DFT results

Q: What does r2SCAN on HSE06 geometries give for a pair made of hydrogen in an interstitial position and a substitutional magnesium impurity at the boron site in h-boron nitride (at the measured lattice, charge +1, spin 1/2, about C1 symmetry, nucleus: N with 2 B at 1.41 to 1.42 Å and 1 Mg at 1.96 Å, 2.69 Å from the atom with the most spin) (remark: in a test radical the isotropic part was over 25% off the all-electron value)?
A: The ¹⁴N Fermi contact hyperfine constant is 33.1 MHz and the dipolar hyperfine coupling T of ¹⁴N (A∥ = A_iso + 2T) is 13.0 MHz.

Q: What does HSE06 hybrid DFT give for a pair made of a substitutional sulfur impurity at the nitrogen site and a substitutional gallium impurity at the aluminum site in wurtzite aluminium nitride (charge 0, spin 1/2, about Cs symmetry, nucleus: N with 3 Al at 1.85 to 1.89 Å and 1 Ga at 1.96 Å, 1.96 Å from the atom with the most spin, mean of 2 alike)?
A: The ¹⁴N Fermi contact hyperfine constant is 48.6 MHz, the dipolar hyperfine coupling T of ¹⁴N (A∥ = A_iso + 2T) is 3.95 MHz, the ¹⁴N NQCC is 0.94 MHz, the quadrupolar asymmetry parameter ηQ is 0.38, the spin-up minus spin-down electron count in the atom's Voronoi cell is 0.091 electrons and the l = 0 projected spin population in the atom's PAW sphere is 0.016 electrons.

Q: What does PBEsol on HSE06 geometries give for Pd on Ga's site in wurtzite GaN (P63mc) (charge +1, spin 1, about C3v symmetry, nucleus: N with 3 Ga at 1.94 to 1.98 Å and 1 Pd at 2.06 Å, 2.06 Å from the atom with the most spin, mean of 3 alike)?
A: The ¹⁴N Fermi contact hyperfine constant is 10.7 MHz, the dipolar hyperfine coupling T of ¹⁴N (A∥ = A_iso + 2T) is 5.61 MHz, the ¹⁴N NQCC is 1.37 MHz and the spin-up minus spin-down electron count in the atom's Voronoi cell is 0.291 electrons.